First-principles data

compound & case & method & remark & thermodynamic transition level ε(+5/+4) relative to the valence band maximum of amorphous InGa3Zn2O8 [eV] \\
\hline
nitrogen on the oxygen site near the interface of a-HfO2 on a-InGa3Zn2O8 & 0.6 Å into the a-InGa3Zn2O8 from interface 1 & HISS & one site in one model; a metastable level in HSE06; the glass itself may hold the carrier; includes a wider rearrangement of the stack; an unsure charge correction; the same calculation in HSE06 missed its lab check & 3.14 \\